Simulation summary

When the Mg-F pair (Mg on Cu's site and F on Cu's site) in Cu (Fm-3m) (108-site supercell, 4.25 Å apart, on lattice sites 4.37 Å apart, sharing 2 host neighbours) is calculated with RPBE on rescaled r²SCAN geometries (remark: the same calculation in r2SCAN missed its lab check on indium's pairs in Cu and Ag), the binding energy of the complex (positive if association is favoured) is 0.011 eV.